DFT results

Task: estimate the SCAN+rVV10 result for the neutral Ir vacancy (10-fold site) in SrIr6SiAs3 (P-6m2) (33-atom cell, from the pure elements) (remark: doubtful: it includes the strain energy of another functional's geometry).
Answer: formation energy E_f 0.64 eV